Simulation summary

With DFT-r2SCAN, we obtain for a Zn atom (with a share of the trapped electrons; neighbours O at 1.97, 2.04 and 2.05 Å; nearest metal Ga at 2.50 Å; 4.31 Å from the defect) at interstitial H (charge -1; as a hydroxyl; nearest metals Ga at 2.2 Å, Zn at 2.3 Å, Ga at 2.7 Å, Ga at 2.7 Å and In at 3.0 Å) in a-InGaZnO4 (remark: such values missed their lab check; a learned potential made the glass; metals trap two of the electrons, and in HSE06 such forms are almost never as stable as charge +1) a quadrupole coupling C_Q of ⁶⁷Zn of -17.8 MHz and a field-gradient asymmetry η of 0.45.